DFT results

compound  space group  case  theory  density of states within about 0.2 eV of the Fermi level [states/eV per atom]  largest spin moment on one atom [μB]
CaPdMnGe2  I-4m2  (100) slab, t_film = 8.3 Å  r²SCAN+rVV10  0.528  3.956